Calculated properties

B2GP-PLYP-D3(BJ)//ωB97X-D3(BJ) predicts that the gas-phase dissociative ionization e⁻ + La(vinyl)Cl2 → La(vinyl)Cl + Cl⁺ + 2 e⁻ (remark: not checked against measurements) has a thermochemical threshold E_th(0 K) of 18.23 eV. PBE0-D3(BJ)//ωB97X-D3(BJ) gives SO(OH)⁻ formation by electron attachment to gas-phase SO2(OH) with loss of a neutral oxygen atom (remark: not checked against measurements) a thermochemical threshold E_th(0 K) of 2.90 eV. ωB97M-V//ωB97X-D3(BJ) gives the gas-phase dissociative electron attachment e⁻ + AlH(OEt) → AlH⁻ + OEt (remark: not checked against measurements; a structure keeps a stray imaginary mode) a thermochemical threshold E_th(0 K) of 3.16 eV. B2GP-PLYP-D3(BJ)//ωB97X-D3(BJ) predicts that the gas-phase dissociative electron attachment e⁻ + AuCl(C2H4) → Au(C2H4)⁻ (as loosely held pieces) + Cl (remark: not checked against measurements) has a thermochemical threshold E_th(0 K) of 2.67 eV. CCSD(T)//ωB97X-D3(BJ) predicts that H⁻ production by DEA to gas-phase RuHCl2 with RuCl2 as the neutral fragment (remark: not checked against measurements) has a thermochemical threshold E_th(0 K) of 1.57 eV. PBE0-D3(BJ)//ωB97X-D3(BJ) gives the gas-phase ion-pair formation e⁻ + Ir(hfac)(cod) → Ir(hfac)⁻ + cod⁺ + e⁻ (cod: 1,5-cyclooctadiene, hfac: hexafluoroacetylacetonato) (remark: not checked against measurements; the double hybrid and the other functionals disagree) a thermochemical threshold E_th(0 K) of 11.79 eV. B2GP-PLYP-D3(BJ)//ωB97X-D3(BJ) gives the gas-phase dissociative electron attachment e⁻ + Rh(O2CH)3 → Rh(O2CH)2 + O2CH⁻ (remark: not checked against measurements) a thermochemical threshold E_th(0 K) of -0.47 eV. PBE0-D3(BJ)//ωB97X-D3(BJ) predicts that the gas-phase dissociative electron attachment e⁻ + SeCl(OEt) → Se(OEt) + Cl⁻ (remark: not checked against measurements) has a thermochemical threshold E_th(0 K) of -0.83 eV. B2GP-PLYP-D3(BJ)//ωB97X-D3(BJ) gives the gas-phase dissociative electron attachment e⁻ + WO2I2 → WOI2 + O⁻ (remark: not checked against measurements) a thermochemical threshold E_th(0 K) of 5.92 eV. r²SCAN-D4//ωB97X-D3(BJ) gives the gas-phase dissociative electron attachment e⁻ + PBr2 → PBr⁻ + Br (remark: not checked against measurements) a thermochemical threshold E_th(0 K) of 1.60 eV. PBE0-D3(BJ)//ωB97X-D3(BJ) predicts that the gas-phase ion-pair formation e⁻ + SiMe3(OCH2CF3) → SiMe2(OCH2CF3)⁺ (rearranged) + CH3⁻ + e⁻ (remark: not checked against measurements) has a thermochemical threshold E_th(0 K) of 9.95 eV. B2GP-PLYP-D3(BJ)//ωB97X-D3(BJ) gives the gas-phase dissociative electron attachment e⁻ + CF2Br → CF2⁻ + Br (remark: not checked against measurements) a thermochemical threshold E_th(0 K) of 1.19 eV. r²SCAN-D4//ωB97X-D3(BJ) predicts that the gas-phase dissociative electron attachment e⁻ + ZrCl3(Me-amd) → ZrCl3⁻ + Me-amd (Me-amd: N,N'-dimethylacetamidinato) (remark: not checked against measurements; a ground state's spin is unsure) has a thermochemical threshold E_th(0 K) of 3.26 eV. PBE0-D3(BJ)//ωB97X-D3(BJ) gives the gas-phase dissociative ionization e⁻ + TiMeF → TiF⁺ + CH3 + 2 e⁻ (remark: not checked against measurements) a thermochemical threshold E_th(0 K) of 9.66 eV. r²SCAN-D4//ωB97X-D3(BJ) gives the gas-phase dissociative ionization e⁻ + SiMe2Cl → SiMeCl⁺ + CH3 + 2 e⁻ (remark: not checked against measurements) a thermochemical threshold E_th(0 K) of 10.80 eV. B2GP-PLYP-D3(BJ)//ωB97X-D3(BJ) predicts that the gas-phase ion-pair formation e⁻ + Ni(CO)2 → Ni(CO)⁻ + CO⁺ + e⁻ (remark: not checked against measurements) has a thermochemical threshold E_th(0 K) of 15.41 eV. r²SCAN-D4//ωB97X-D3(BJ) predicts that the dissociative (e,2e) reaction of gas-phase RuH2Cl2 leading to atomic Cl and rearranged RuH2Cl⁺ (remark: not checked against measurements; a ground state's spin is unsure) has a thermochemical threshold E_th(0 K) of 12.33 eV. B2GP-PLYP-D3(BJ)//ωB97X-D3(BJ) predicts that the gas-phase dissociative ionization e⁻ + AsEt → As + C2H5⁺ + 2 e⁻ (remark: not checked against measurements) has a thermochemical threshold E_th(0 K) of 10.29 eV. ωB97M-V//ωB97X-D3(BJ) predicts that the polar dissociation of an isolated Os(OH)2 molecule to Os(OH)⁺ and OH⁻ by electron impact (remark: not checked against measurements; a ground state's spin is unsure) has a thermochemical threshold E_th(0 K) of 11.01 eV. B2GP-PLYP-D3(BJ)//ωB97X-D3(BJ) gives the gas-phase dissociative electron attachment e⁻ + ZnCl(NEt2) → ZnCl + NEt2⁻ (remark: not checked against measurements) a thermochemical threshold E_th(0 K) of 2.33 eV. PBE0-D3(BJ)//ωB97X-D3(BJ) gives dissociative electron ionisation of an isolated (COF)2 molecule giving neutral OCFCO, F⁺ and 2 outgoing electrons (parent molecule: oxalyl fluoride) a thermochemical threshold E_th(0 K) of 22.29 eV. B2GP-PLYP-D3(BJ)//ωB97X-D3(BJ) predicts that the gas-phase dissociative ionization e⁻ + SiMe2(NCO) → SiMe2 + NCO⁺ + 2 e⁻ (remark: not checked against measurements) has a thermochemical threshold E_th(0 K) of 15.97 eV. ωB97M-V//ωB97X-D3(BJ) predicts that Cl⁻ production by DEA to gas-phase SnFCl with SnF as the neutral fragment (remark: not checked against measurements) has a thermochemical threshold E_th(0 K) of 0.44 eV. r²SCAN-D4//ωB97X-D3(BJ) predicts that the gas-phase dissociative electron attachment e⁻ + TaHCl → TaCl⁻ + H (remark: not checked against measurements; includes a large, rough spin-orbit shift; a ground state's spin is unsure) has a thermochemical threshold E_th(0 K) of 1.90 eV.